First-principles data

Q: What does transition-state theory on ωB97M-V//r2SCAN+rVV10 give for the etch step (*Si)2SiF2 + H2O(g) → (*Si)SiF2(OH) + *SiH (H2O breaking the Si-Si back bond; once the site has reacted with 1 HF) on dimer-reconstructed Si(100)-(2×1) surface with each dimer atom capped by one H (1.18 nm² cell) (remark: r2SCAN+rVV10 missed its lab check on barriers)?
A: The log10 of the rate of crossing the barrier in s⁻¹ (from the gas at 1 Torr, per free site, 25 °C) is -17.3, the log10 of the rate of crossing the barrier in s⁻¹ (from the gas at 1 Torr, per free site, 250 °C) is -9.1, the log10 of the rate of crossing the barrier in s⁻¹ (from the gas at 1 Torr, per free site, 600 °C) is -4.7, the log10 of the rate constant of crossing the barrier in s⁻¹ (from the adsorbed state, 25 °C) is -11.7 and the log10 of the rate constant of crossing the barrier in s⁻¹ (from the adsorbed state, 250 °C) is -2.1.

Task: estimate the transition-state theory on HSE06-D3(BJ)//r2SCAN+rVV10 with a ωB97M-V cluster correction result for the reaction SiH3CH3(g) + H* → SiH2CH3* + H2(g) (exchange with a surface group; the two bonds swap partners) at a surface Ge atom next to Si on Si(001)-2×1 with H termination (2.36 nm² cell) (remark: not checked against measurements).
Answer: log10 of the rate of crossing the barrier in s⁻¹ (from the gas at 1 Torr, per free site, 400 °C) -12.0, log10 of the rate of crossing the barrier in s⁻¹ (from the gas at 1 Torr, per free site, 600 °C) -8.4, log10 of the rate of crossing the barrier in s⁻¹ (from the gas at 1 Torr, per free site, 800 °C) -6.1, log10 of the rate of crossing the barrier in s⁻¹ (from the gas at 1 Torr, per free site, 1000 °C) -4.5, log10 of the rate constant of crossing the barrier in s⁻¹ (from the adsorbed state, 400 °C) -4.1 and log10 of the rate constant of crossing the barrier in s⁻¹ (from the adsorbed state, 600 °C) -0.1

Q: What does transition-state theory on r2SCAN+rVV10 give for the etch step (*O)2Si(CH3)2 + HCl(g) → (*O)2SiCl(CH3) + CH4(g) (HCl replacing CH3) on a-SiO2 with Si-CH3 species at an areal density of 4.1 nm⁻² (at the Si that starts bonded to O at 1.64, O at 1.65, C at 1.84 and C at 1.85 Å, whose 1.84 Å bond breaks, 1.45 nm² cell) (remark: this method missed its lab check on barriers; may include the release of crowding strain; one patch of a glass that a learned potential made; one site of one small amorphous model)?
A: The log10 of the rate of crossing the barrier in s⁻¹ (from the gas at 1 Torr, per free site, 25 °C) is -23.9, the log10 of the rate of crossing the barrier in s⁻¹ (from the gas at 1 Torr, per free site, 250 °C) is -12.6, the log10 of the rate of crossing the barrier in s⁻¹ (from the gas at 1 Torr, per free site, 600 °C) is -6.6, the log10 of the rate constant of crossing the barrier in s⁻¹ (from the adsorbed state, 25 °C) is -19.5, the log10 of the rate constant of crossing the barrier in s⁻¹ (from the adsorbed state, 250 °C) is -6.3 and the log10 of the rate constant of crossing the barrier in s⁻¹ (from the adsorbed state, 600 °C) is 0.7.

Task: estimate the transition-state theory on r2SCAN+rVV10 result for the reaction C2H2(g) → C2H2* (addition to dangling bonds; one C atom bonds to each site) at neighbouring atoms of two dimers in one row (bare Ge and bare Ge) on clean Ge(001)-2×1 (2.56 nm² cell) (remark: this method missed its lab check on barriers).
Answer: log10 of the rate of crossing the barrier in s⁻¹ (from the gas at 1 Torr, per free site, 300 °C) -0.4, log10 of the rate of crossing the barrier in s⁻¹ (from the gas at 1 Torr, per free site, 400 °C) 0.0, log10 of the rate of crossing the barrier in s⁻¹ (from the gas at 1 Torr, per free site, 500 °C) 0.3, log10 of the rate constant of crossing the barrier in s⁻¹ (from the adsorbed state, 300 °C) 4.6, log10 of the rate constant of crossing the barrier in s⁻¹ (from the adsorbed state, 400 °C) 5.5 and log10 of the rate constant of crossing the barrier in s⁻¹ (from the adsorbed state, 500 °C) 6.3

Q: What does transition-state theory on rev-vdW-DF2//r2SCAN+rVV10 give for the ligand transfer F* + Al(CH3)3 → CH3* + AlF(CH3)2, which hands CH3 to a top La atom (originally bonded to 9 F) on LaF3(0001) (1.33 nm² cell) (remark: r2SCAN+rVV10 missed its lab check on barriers; a higher saddle may lie on the way; a lower path may exist; the products lie above the transition state)?
A: The log10 of the rate of crossing the barrier in s⁻¹ (from the gas at 1 Torr, per free site, 250 °C) is -4.6, the log10 of the rate of crossing the barrier in s⁻¹ (from the gas at 1 Torr, per free site, 350 °C) is -4.0, the log10 of the rate constant of crossing the barrier in s⁻¹ (from the adsorbed state, 150 °C) is -6.2, the log10 of the rate constant of crossing the barrier in s⁻¹ (from the adsorbed state, 250 °C) is -2.7 and the log10 of the rate constant of crossing the barrier in s⁻¹ (from the adsorbed state, 350 °C) is -0.3.